Simulation summary

| crystal | system | theory | remark | change in work function on coating (the step in the vacuum level, with no band bending) [eV] |
|---|---|---|---|---|
| adsorbate-free α-Al₂O₃(0001) | ordered monolayer of the thiol C11H24OS (R-SH → RS* + H*, R = 11-hydroxyundecyl, H* on a surface anion), surface density 2.56 molecules per nm², 1 in each cell | optB88-vdW on rev-vdW-DF2 geometries | this kind of calculation missed its lab check; such changes were mostly too negative | 0.49 |